Calculated properties

With r2SCAN ΔSCF on r2SCAN+rVV10 geometries, we obtain for an N atom (bonded to N) of intact adsorbed N2O on hydroxylated monoclinic ZrO2(-111), with 4.5 bridging OH per nm² (coverage 0.75 per nm²) (remark: not checked against measurements) an initial-state part of the N 1s shift (relative to N bonded to N in gaseous N2O) of 0.49 eV.

With PBEsol ΔSCF on HSE06 geometries, we obtain for an N atom (bonded to 1 H at 1.02 Å and 2 Si at 1.75 to 1.81 Å; 2.7 Å from the defect's centre; 2.2 Å into the amorphous Si3N4 from the interface at the N face (000-1) of Al0.25Ga0.75N) at an N vacancy (charge 0; spin moment 1 μB; 3.7 Å into the amorphous Si3N4 from the interface at the N face (000-1) of Al0.25Ga0.75N) in a stack of Si3N4 on the polar faces of Al0.25Ga0.75N (remark: atoms' shifts narrowly missed their lab check; one small model of the interface; the carrier is trapped on other atoms nearby; includes this model's interface dipole) an initial-state part of the N 1s shift (relative to the mean line inside the Al0.25Ga0.75N without the defect) of -0.05 eV and a final-state (screening) part of the N 1s shift (relative to the mean line inside the Al0.25Ga0.75N without the defect) of 0.55 eV.

Calculations on an N atom (bonded to 2 C and Sn; one of 2 alike) of intact adsorbed Sn(NMe2)4 on bare Ge(100) in the p(2×2) buckled-dimer reconstruction (coverage 0.78 per nm²) with r2SCAN ΔSCF on r2SCAN+rVV10 geometries (remark: not checked against measurements; at best metastable, as a reacted form is lower) yield an initial-state part of the N 1s shift (relative to N bonded to 2 C and Sn in gaseous Sn(NMe2)4) of 1.59 eV.

With r2SCAN ΔSCF on r2SCAN+rVV10 geometries, we obtain for an N atom (in C6H18N3Ti; bonded to 2 C and Ti; accepting an H bond from N; one of 2 alike) of the adsorbed product of the step N-Ti(NEtMe)3* + NH3 → N-Ti(NH2)(NEtMe)2* + HNEtMe (earlier: Ti(NEtMe)4 binds at N-H and loses NEtMe as HNEtMe) on TiN(111) with a complete NH monolayer at the would-be N positions (coverage 1.08 per nm²) (remark: its lab check passed, but had no case like this; an idealized termination; the product may have lower forms) an initial-state part of the N 1s shift (relative to the substrate's own line) of -0.56 eV.

Calculations on an N atom (bonded to 2 C and As; one of 2 alike) of intact adsorbed As(NMe2)3 on bare Cu(111) slab (coverage 1.14 per nm²) with r2SCAN ΔSCF on r2SCAN+rVV10 geometries (remark: not checked against measurements) yield an initial-state part of the N 1s shift (relative to N bonded to 2 C and As in gaseous As(NMe2)3, after adding the adsorbate-free surface's work function) of 2.01 eV.